First-principles data

We ran DFT (r2SCAN) on a neutral Ir vacancy in Sr2IrN2 (I4/mmm) (25-atom cell, from the pure elements) and found that its formation energy E_f is 1.86 eV.
We ran r²SCAN+D3(BJ) on a neutral Ge-on-P antisite in AuGeP2 (I-42d) (32-atom cell, from the pure elements) (remark: doubtful: it includes the strain energy of another functional's geometry) and found that its formation energy E_f is 0.22 eV.